DFT results

DFT-r2SCAN run on Mn8SiTa3 [No. 156] finished: resistivity times mean free path along worst axis = 37.8 ×10⁻¹⁶ Ω m²
DFT-r2SCAN run on Co2GeNSr [No. 63] finished: states at the Fermi level = 0.37 per eV per atom